LC-ωPBE-D3(BJ)/SMD//B3LYP-D4 with no outer waters predicts that the aqueous conversion of [Ba(C2H3O2)(H2O)8]⁺ (tricapped trigonal prismatic, singlet, ligand bound by 1 carboxyl O) to [Ba(C2H3O2)(H2O)6]⁺ (dodecahedral, singlet, ligand bound by 2 carboxyl O) (balanced by liquid water; ligand, in any protonation state: acetate) (remark: not checked against measurements) has a standard Gibbs energy change at 25 °C of -20.8 kJ/mol.
harmonic transition-state theory on rev-vdW-DF2 predicts that CHCN(ads) → CH(ads) + CN(ads) on mixed-terminated (Co/Si) CoSi2(110) (remark: this method missed its lab check on barriers; the barrier may be too low, as DFT didn't follow the whole path) has a log10 of the rate constant of the forward reaction in s⁻¹ at 200 °C of 0.4, a log10 of the rate constant of the forward reaction in s⁻¹ at 300 °C of 2.6, a log10 of the rate constant of the forward reaction in s⁻¹ at 400 °C of 4.1 and a log10 of the reverse rate constant in s⁻¹ at 300 °C, per site at unit coverages of 5.0.
optB88-vdW//rev-vdW-DF2 gives the surface reaction HCOOH_ads → COOH_ads + H_ads on Mo(321) with 2.7 × 10¹⁴ cm⁻² of preadsorbed CH2CHCH2 (1.11 nm² of surface per periodic cell) (remark: the same calculation in rev-vdW-DF2 missed its lab check on clean surfaces' barriers; the barrier may be too high, as the path starts above the reactants' lowest state) an ETS − EIS, with the adsorbed reactant as initial state of 0.64 eV, an Ea,rev (from separately adsorbed products) of 1.18 eV and a change in apparent activation energy relative to the clean surface, both measured from the gas phase of 0.36 eV.
a collision-limit estimate on r2SCAN-D4//PBE0-D3(BJ) with Lindemann falloff predicts that the gas-phase reaction Al(CH3)Cl2 → Al(CH3)Cl + Cl (remark: not checked against measurements) has a log10 of the upper-bound rate coefficient in s⁻¹ (300 °C, 100 Pa N2 buffer gas) of -27.8.
HSE06 on r2SCAN geometries gives an O atom (bonded to 4 Zn; 3.30 Å from the defect) at an O vacancy (charge +2; the missing O was bonded to 1 In and 3 Zn; nearest metals Zn at 1.8 Å, In at 2.5 Å, Zn at 2.5 Å, Zn at 2.6 Å and In at 3.3 Å) in amorphous In-Zn-O with In:Zn = 1:2 (remark: such values missed their lab check; a learned potential made the glass; includes a lasting rearrangement of the glass; the sign means little, as η is near 1) a ¹⁷O NMR quadrupolar coupling parameter C_Q of 1.90 MHz.
PBEsol ΔSCF on r2SCAN+rVV10 geometries gives an O atom (in a molecule with no bond to the surface; bonded to C; accepting an H bond from N, accepting an H bond from O) of intact adsorbed 2,2,6,6-tetramethyl-3,5-heptanedione (enol) on (0001)-oriented β-Si3N4 with surface concentrations of 6.0 × 10¹⁴ NH2/cm² and 6.0 × 10¹⁴ NH/cm² (coverage 0.67 × 10¹⁴ cm⁻²) (remark: not checked against measurements; less sure, as electrons probably drifted into a level that the hole pulls down) a core-level O 1s binding-energy shift (relative to O bonded to C in gaseous Hthd) of -0.69 eV.
r2SCAN+rVV10//rev-vdW-DF2 predicts that ZrHI3* → ZrI3* + H* over the clean Al-terminated D023-ZrAl3(110) surface (remark: the same calculation in rev-vdW-DF2 missed its lab check) has an ETS − EIS, with the adsorbed reactant as initial state of 0.60 eV.
harmonic transition-state theory on rev-vdW-DF2 predicts that the reaction SiI3N(C(CH3)(NCH3))(CH3)* → SiI2N(C(CH3)(NCH3))(CH3)* + I* on Ni/Si-terminated NiSi(010) (axes b < a < c) (remark: this method missed its lab check on barriers) has a log10 of the reverse rate constant in s⁻¹ at 300 °C, per site at unit coverages of -3.1 and a log10 of the reaction probability per incident gas molecule at 300 °C of 0.0.
RPBE//rev-vdW-DF2 predicts that the surface reaction NH3_ads → NH2_ads + H_ads on Ru(0001) with 2.9 × 10¹⁴ cm⁻² of preadsorbed CH2CHCH2 (1.02 nm² of surface per periodic cell) has an ETS − EIS, with the adsorbed reactant as initial state of 1.16 eV, an Ea,rev (from separately adsorbed products) of 1.31 eV and a change in apparent activation energy relative to the clean surface, both measured from the gas phase of 0.40 eV.
r2SCAN+rVV10 predicts that the reaction S-S + NH3 → S-NH2 + H-S of one molecule with one S-S bond in amorphous GeS2 (at one 2.06 Å bond picked as typical, with the attacked S bonded to 2 S, and the leaving S to 1 S and 1 Ge at an angle of 96° to the bond, with the molecule beside it, before it reacts) (remark: a learned potential made the glass) has a distance between the attacked and leaving S atoms of 2.04 Å, a S(attacked)–N(molecule) distance of 3.74 Å, a separation of the migrating hydrogen from the molecule-derived nitrogen of 1.02 Å and a separation between the departing sulfur and the hydrogen being transferred of 5.04 Å.
HSE06-D3(BJ)//r2SCAN+rVV10 with a ωB97M-V cluster correction gives the reaction O-H* + Mg(EtCp)2 → O-Mg(EtCp)* + EtCpH (first ligand exchange) on low-cristobalite SiO2(101) carrying 4.9 single (Q³) SiOH groups per 100 Å² (calculated in a cell of 1.63 square nanometers) (remark: not checked against measurements) an energy of reaction ΔEr (reactants and products both separated) of -0.40 eV, a reaction energy from isolated reactants to adsorbed products (before desorption) of -1.54 eV and an energy change on desorption of the product molecule (adsorbed → gas) of 1.13 eV.
binary-encounter-Bethe (BEB) theory on Hartree-Fock orbitals with an ωB97M-V threshold gives gaseous Ge(OH)(iPr-amd) (name: (N,N'-diisopropylacetamidinato)(hydroxo)germanium) (remark: not checked against measurements) a total electron-impact ionization cross section at 8 eV of 0.0262 Å², a total electron-impact ionization cross section at 10 eV of 0.727 Å², a total electron-impact ionization cross section at 12 eV of 1.55 Å², a total electron-impact ionization cross section at 15 eV of 3.63 Å², a total electron-impact ionization cross section at 20 eV of 9.48 Å² and a total electron-impact ionization cross section at 30 eV of 18.7 Å².